Simulation summary

RuTi (Pm3̄m), Fe solute, rich limits from the elemental reference phases or the onset of spontaneous vacancy formation, neglecting secondary compound phases
functional: PBEsol on r2SCAN geometries
remark: the same calculation in r2SCAN missed its lab check; this route is in doubt
Q (V_Ru mechanism, equilibrium, Ru-rich, from the most stable site): 7.10 eV
equilibrium E_a for Ti-vacancy-assisted diffusion from the ground-state site, Ru-rich: 4.98 eV
equilibrium E_a for Ru-vacancy-assisted diffusion from the ground-state site, Ti-rich: 5.35 eV
Q (V_Ti mechanism, equilibrium, Ti-rich, from the most stable site): 9.27 eV